r2SCAN+rVV10 run on free-standing (111) slab of polar orthorhombic (Pca21) HfO2 with 5 cation layers, polar axis c, with 1 × (O replaced by 2 Cl) on each face per 45 Å² cell (remark: not checked against measurements) finished: polar displacement at the film centre normalised to bulk, projected on the bulk polarisation direction = 71 %, magnitude of the in-plane cation–anion polar displacement at the film center = 0.205 Å, cation off-centering with respect to the anion sublattice in the middle of the film, toward the positive face = 0.063 Å